Calculated properties

According to r²SCAN-D4/SMD//B3LYP-D4, Si-O bond cleavage in SiH₃-OH by HF in aqueous solution (associative pathway, 3 additional explicit waters, etchant concentration 1 mol/L) (remark: this method missed its lab check; in ωB97M-V/SMD it lies below a neighboring minimum, so is no barrier from that side) has a Gibbs activation energy ΔG‡ of TS1 measured from the separate reactants (2 H transfers with formation of the Si-F bond, 25 °C) of 44.0 kJ mol⁻¹ and a relative Gibbs energy of TS2 (2 H transfers, 25 °C, separated reactants = 0) of 41.7 kJ mol⁻¹.

At the ωB97M-V/SMD//B3LYP-D4 level, HCl attack on a GeF₃-OGe(OH)₃ cluster representing GeO₂ with Ge–O bond rupture in aqueous medium (reactants plus 3 explicit H2O, preformed etchant complex conc. 1 M, associative mechanism) (remark: this method missed its lab check; no saddle was found, so a constrained structure stands in for it) shows a ΔG_TS1 relative to the sum of the isolated reactants (Ge–O bond making, T = 25 °C) of 13.8 kJ mol⁻¹.

According to ωB97M-V/C-PCM//B3LYP-D4, HF attack on a GeF₃-SnH₃ cluster representing GeSn with Ge–Sn bond rupture in aqueous medium (associative pathway, 3 additional explicit waters, etchant concentration 1 mol/L) (remark: this method missed its lab check; no saddle was found, so a constrained structure stands in for it; in ωB97M-V/SMD it lies below a neighboring minimum, so is no barrier from that side) has a ΔG_TS1 relative to the sum of the isolated reactants (Ge–O bond making, T = 25 °C) of 35.1 kJ mol⁻¹.

According to LC-ωPBE-D3(BJ)/SMD//B3LYP-D4, the aqueous cleavage of the Si-Si bond of SiH(NH2)2-SiH3 (a cluster model of silicon-rich nitride) by HF2⁻ (3 further explicit waters, etchant at 1 mol/L, associative path) (remark: this method missed its lab check; in ωB97M-V/SMD it lies below a neighboring minimum, so is no barrier from that side) has a ΔG_TS1 relative to the sum of the isolated reactants (Si–F bond making, T = 25 °C) of 32.5 kJ mol⁻¹.

According to ωB97M-V/SMD//B3LYP-D4, Si–Si scission by OH⁻(aq) at SiF₂-Si in a Si(100) cluster model (edge site, H-terminated Si10 cage) (associative pathway, 3 additional explicit waters, etchant concentration 1 mol/L) (remark: this method missed its lab check; no saddle was found, so a constrained structure stands in for it) has a ΔG at 25 °C from the separated reactants to the first transition state (Si–O bond formation with hydrogen transfer) of 38.6 kJ mol⁻¹ and a ΔG(separated reactants → TS2) for Si–Si bond cleavage at 25 °C of -43.2 kJ mol⁻¹.

At the PBE0-D3(BJ)/SMD//B3LYP-D4 level, F⁻-mediated splitting of GeH(GeH₃)(SiH₃)-SiH₃ (SiGe model cluster) at its Ge–Si bond under aqueous conditions (direct mechanism with no adduct intermediate, 3 additional explicit waters, etchant concentration 1 mol/L) (remark: this method missed its lab check; no saddle was found, so a constrained structure stands in for it) shows a Gibbs free energy change from the isolated reactants to the first transition state, where the germanium–fluorine bond forms and the germanium–silicon bond breaks, at 25 °C of 177.4 kJ mol⁻¹ and a free energy of the second transition state (formation of the Ge–O bond) relative to the isolated reactants at 25 °C of 182.0 kJ mol⁻¹.

At the PBE0-D3(BJ)/SMD//B3LYP-D4 level, the aqueous oxidation of the Si-Si bond of Si(OH)-Si at a corner of a ten-atom cage cut from silicon and capped with H, as on a (111) face (a cluster model of silicon) by H2O2 (3 further explicit waters, etchant at 1 mol/L, multistep oxidation) (remark: this method missed its lab check; in ωB97M-V/SMD it lies below a neighboring minimum, so is no barrier from that side) shows a ΔG at 25 °C from the separated reactants to the first transition state (Si–O bond formation with hydrogen transfer) of 77.9 kJ mol⁻¹.

At the ωB97M-V/C-PCM//B3LYP-D4 level, the reaction in which H₂O₂ oxidises the Ge–Ge bond of the germanium model fragment Ge(GeH₃)₂F-GeH₃ in an aqueous medium (with 3 extra water molecules treated explicitly, 1 mol L⁻¹ etchant, oxidation via a multistep mechanism) (remark: this method missed its lab check; in ωB97M-V/SMD it lies below a neighboring minimum, so is no barrier from that side) shows a Gibbs activation energy ΔG‡ of TS1 measured from the separate reactants (2 H transfers with formation of the Ge-O bond, 25 °C) of 81.7 kJ mol⁻¹.

According to ωB97M-V/SMD//B3LYP-D4, the cleavage of the Ge–Ge bond in the Ge cluster model GeH₂F-GeH₃ by aqueous OH⁻ (associative pathway, 3 additional explicit waters, etchant concentration 1 mol/L) (remark: this method missed its lab check; no saddle was found, so a constrained structure stands in for it; in ωB97M-V/SMD it lies below a neighboring minimum, so is no barrier from that side) has a ΔG_TS1 relative to the sum of the isolated reactants (Ge–O bond making, T = 25 °C) of 30.2 kJ mol⁻¹.

At the ωB97M-V/SMD//B3LYP-D4 level, the aqueous oxidation of the Si-H bond of Si(GeH3)(OH)2-H (a cluster model of SiGe) by H2O2 (3 further explicit waters, etchant at 1 mol/L, multistep oxidation) (remark: this method missed its lab check; in ωB97M-V/SMD it lies below a neighboring minimum, so is no barrier from that side) shows a ΔG at 25 °C from the separated reactants to the first transition state (Si–O bond formation with hydrogen transfer) of 69.5 kJ mol⁻¹.

According to ωB97M-V/SMD//B3LYP-D4, the aqueous-phase H₂O₂ oxidation of the Si-Si bond in Si(OH)₂-Si on a silicon (100) surface modeled by an edge of a ten-atom silicon cage with H termination (with 3 extra water molecules treated explicitly, 1 mol L⁻¹ etchant, oxidation via a multistep mechanism) (remark: this method missed its lab check; in ωB97M-V/SMD it lies below a neighboring minimum, so is no barrier from that side) has a ΔG at 25 °C from the separated reactants to the first transition state (Si–O bond formation with hydrogen transfer) of 68.0 kJ mol⁻¹.

At the ωB97M-V/C-PCM//B3LYP-D4 level, Si–O bond cleavage in the low-k organosilicate cluster model Si(OSiH₃)₂(CH₃)–OSiH₃ by HF₂⁻ with NH₄⁺ in aqueous solution (reactants plus 3 explicit H2O, preformed etchant complex conc. 1 M, associative mechanism) (remark: this method missed its lab check; in ωB97M-V/SMD it lies below a neighboring minimum, so is no barrier from that side) shows a ΔG_TS1 relative to the sum of the isolated reactants (Si–F bond making, T = 25 °C) of 66.1 kJ mol⁻¹ and a Gibbs free energy of TS2 (Si–O bond cleavage with H transfer) relative to the separated reactants at 25 °C of 66.8 kJ mol⁻¹.

According to LC-ωPBE-D3(BJ)/SMD//B3LYP-D4, the aqueous cleavage of the Ge-Ge bond of Ge(GeH3)2F-GeH3 (a cluster model of germanium) by HF2⁻ (3 further explicit waters, etchant at 1 mol/L, associative path) (remark: this method missed its lab check; no saddle was found, so a constrained structure stands in for it) has a ΔG_TS1 relative to the sum of the isolated reactants (Ge–F bond making, T = 25 °C) of 46.3 kJ mol⁻¹.

According to PBE0-D3(BJ)/SMD//B3LYP-D4, the aqueous Ge–Si cleavage reaction between OH⁻ and Ge(OSiH₃)₃-SiH₃ (a molecular model of SiGe with a native oxide overlayer) (associative pathway, 3 additional explicit waters, etchant concentration 1 mol/L) (remark: this method missed its lab check; in ωB97M-V/SMD it lies below a neighboring minimum, so is no barrier from that side) has a ΔG at 25 °C from the separated reactants to the first transition state (Ge–O bond formation with hydrogen transfer) of 39.1 kJ mol⁻¹.

At the r²SCAN-D4/SMD//B3LYP-D4 level, the aqueous cleavage of the Si-O bond of Si(OSi(OH)3)2F-OSi(OH)3 (a cluster model of SiO2) by F⁻ (3 further explicit waters, etchant at 1 mol/L, associative path) (remark: this method missed its lab check; in ωB97M-V/SMD it lies below a neighboring minimum, so is no barrier from that side) shows a ΔG_TS1 relative to the sum of the isolated reactants (Si–F bond making, T = 25 °C) of 8.1 kJ mol⁻¹.

At the r²SCAN-D4/SMD//B3LYP-D4 level, Si-H bond cleavage in Si(GeH₃)F₂-H (SiGe cluster model) by aqueous HF (associative pathway, 3 additional explicit waters, etchant concentration 1 mol/L) (remark: this method missed its lab check; in ωB97M-V/SMD it lies below a neighboring minimum, so is no barrier from that side) shows a ΔG at 25 °C from the separated reactants to the first transition state (Si–F bond formation with hydrogen transfer) of 23.1 kJ mol⁻¹.

At the r²SCAN-D4/SMD//B3LYP-D4 level, the oxidation of the Ge–Si bond in Ge(OSiH₃)₃-SiH₃ (a cluster model of native-oxide-covered SiGe) by aqueous H₂O₂ (with 3 extra water molecules treated explicitly, 1 mol L⁻¹ etchant, oxidation via a multistep mechanism) (remark: this method missed its lab check; in ωB97M-V/SMD it lies below a neighboring minimum, so is no barrier from that side) shows a ΔG at 25 °C from the separated reactants to the first transition state (Si–O bond formation with hydrogen transfer) of 48.4 kJ mol⁻¹.

According to LC-ωPBE-D3(BJ)/SMD//B3LYP-D4, the F⁻-facilitated Si–Si hydrolysis step in aqueous silicon etching (cluster model SiH₂(SiH₃)-SiH₃) (direct mechanism with no adduct intermediate, 3 additional explicit waters, etchant concentration 1 mol/L) (remark: this method missed its lab check; no saddle was found, so a constrained structure stands in for it) has a Gibbs free energy of TS1 (Si–O formation, Si–Si cleavage and H transfer) relative to the separated reactants at 25 °C of 127.6 kJ mol⁻¹.

According to r²SCAN-D4/SMD//B3LYP-D4, the aqueous oxidation of the Si-H bond of SiH-H on an edge of a ten-atom cage cut from silicon and capped with H, as on a (100) face (a cluster model of silicon) by peracetic acid (with 3 extra water molecules treated explicitly, 1 mol L⁻¹ etchant, oxidation via a multistep mechanism) (remark: this method missed its lab check; in ωB97M-V/SMD it lies below a neighboring minimum, so is no barrier from that side) has a Gibbs activation energy ΔG‡ of TS1 measured from the separate reactants (2 H transfers with formation of the Si-O bond, 25 °C) of 76.0 kJ mol⁻¹.

According to DLPNO-CCSD(T)/CBS//B3LYP-D4 plus ωB97M-V/SMD solvation, the aqueous cleavage of the Si-F bond of Si(SiH3)3-F (a cluster model of silicon after a halogen's etch) by OH⁻ (no further explicit waters, etchant at 1 mol/L, associative path) (remark: this method missed its lab check; no saddle was found, so a constrained structure stands in for it; with so few waters the separated reactants lie too high, so the etchant seems too reactive) has a ΔG_TS1 relative to the sum of the isolated reactants (Si–O bond making, T = 25 °C) of 22.7 kJ mol⁻¹.

According to LC-ωPBE-D3(BJ)/SMD//B3LYP-D4, the aqueous Si–Ge cleavage reaction between OH⁻ and Si(OSiH₃)(GeH₃)₂-GeH₃ (a molecular model of SiGe with a native oxide overlayer) (associative pathway, 3 additional explicit waters, etchant concentration 1 mol/L) (remark: this method missed its lab check; in ωB97M-V/SMD it lies below a neighboring minimum, so is no barrier from that side) has a ΔG at 25 °C from the separated reactants to the first transition state (Si–O bond formation with hydrogen transfer) of 38.4 kJ mol⁻¹.

At the ωB97M-V/C-PCM//B3LYP-D4 level, the Hf–O bond-breaking reaction of the HfO₂ model cluster Hf(OH)₃-OHf(OH)₃ with HO₂⁻ (O–O bond retained) in water (3 added explicit waters, c(etchant) = 1 mol/L, via initial addition of the new group to the metal) (remark: this method missed its lab check; in ωB97M-V/SMD it lies below a neighboring minimum, so is no barrier from that side; includes the metal's uptake of water; the metal may hold too few waters; forms with a further bridge, which can be much lower, were left out) shows a ΔG_TS1 relative to the sum of the isolated reactants (Hf–O bond making, T = 25 °C) of -164.5 kJ mol⁻¹ and a relative Gibbs energy of TS2 (hydrogen transfer, 25 °C, separated reactants as zero) of -210.0 kJ mol⁻¹.

According to DLPNO-CCSD(T)/CBS//B3LYP-D4 plus ωB97M-V/SMD solvation, Si–Si scission in Si(SiH₃)F₂-SiH₃ (Si cluster model) by HO₂⁻ in water without O–O scission (associative pathway, 3 additional explicit waters, etchant concentration 1 mol/L) (remark: this method missed its lab check; no saddle was found, so a constrained structure stands in for it) has a ΔG_TS1 relative to the sum of the isolated reactants (Si–O bond making, T = 25 °C) of 21.9 kJ mol⁻¹.

At the ωB97M-V/SMD//B3LYP-D4 level, aqueous-phase rupture of the Ge–O linkage in GeF₃-OSiH₃, a cluster mimicking the oxide on SiGe, by the OH⁻ anion (associative pathway, 3 additional explicit waters, etchant concentration 1 mol/L) (remark: this method missed its lab check; no saddle was found, so a constrained structure stands in for it; in ωB97M-V/SMD it lies below a neighboring minimum, so is no barrier from that side) shows a ΔG at 25 °C from the separated reactants to the first transition state (Ge–O bond formation with hydrogen transfer) of 34.7 kJ mol⁻¹.